Computed values

1. Co2Ni3Pd3 (P2/m): DFT (LDA) (remark: doubtful: it includes the strain energy of another functional's geometry) mixing enthalpy with respect to R-3m CoNi3 and R-3m CoPd3 40.58 meV atom⁻¹
2. YZnPS (R-3m): HISS calculated lowest direct band-gap energy E_dir 2.347 eV, directionally averaged hole effective mass (harmonic mean) 0.408 mₑ